{"compound": "interstitial O near the interface of SiO2 on Si(111)", "system": "0.6 Å into the Si from interface 1, bonded to 2 Si at charge 0, bonded to 2 Si at charge -2", "method": "HSE06", "remark": "one site in one model; one charge is only metastable; its depth differs with its charge; this method missed its lab check", "thermodynamic transition level ε(0/-2) relative to the Si valence band maximum [eV]": 2.43, "CTL (0/-2) depth below the Si CBM [eV]": -1.30, "0/-2 trap level above the valence band edge of amorphous SiO2 [eV]": 5.93, "thermodynamic transition level (0/-2), energy below the conduction band minimum of amorphous SiO2 [eV]": 1.54}
{"compound": "an O vacancy with added 2 H near the interface of La-doped HfO2/SiO2 on Si(001)", "system": "0.2 Å into the amorphous HfO2 from interface 2, the first interface of SiO2 with HfO2", "method": "HSE06", "remark": "one site in one model; the passivant doesn't stay bonded at the defect; its depth differs with its charge; this method missed its lab check", "thermodynamic transition level ε(+4/+2) relative to the Si valence band maximum [eV]": 0.34}